First-principles data

PBEsol predicts that ZrMnGaC (space group P6̄m2) has a volume per atom of 13.5 Å^3/atom.
r²SCAN predicts that Nb₂Mo₅W₅ (space group P2/c) (2/2 superlattice) has a theoretical bandgap energy of 0.00 eV.
PBEsol predicts that NaCuClI (space group P3m1) (remark: doubtful) has a hole conductivity effective mass (directional harmonic mean) of 0.576 m0.
PBEsol predicts that Pd₄NiCu₃ (space group P4/mmm) has a unit-cell parameter a of 4.128 Å, a unit-cell parameter c of 6.064 Å, a density of 10.85 g/cm³, an average nearest-neighbor distance ⟨dNN⟩ of 2.558 Å and a mean bond length at the Pd site for 8-fold coordination of 2.561 Å.